Simulation summary

wurtzite AlN in P63mc, B on Al's site next to Li on Al's site, charge -1, spin 1/2, about C1 symmetry, nucleus: Al with 4 N at 1.87 to 1.95 Å, 1.95 Å from the atom with the most spin by DD-PBE0 on HSE06 geometries (remark: the isotropic part lacks core polarization) → ²⁷Al Fermi contact coupling A_iso -26.0 MHz, ²⁷Al anisotropic hyperfine constant b (A∥ = a + 2b) 0.82 MHz
corundum (aluminum oxide), pair made of an yttrium-on-aluminum substitution and interstitial oxygen, charge +1, spin 1/2, about C1 symmetry, nucleus: Al with 6 O at 1.79 to 2.09 Å, 2.71 Å from the atom with the most spin by r2SCAN on HSE06 geometries (remark: the isotropic part lacks core polarization) → ²⁷Al Fermi contact coupling A_iso 1.17 MHz, ²⁷Al anisotropic hyperfine constant b (A∥ = a + 2b) 1.23 MHz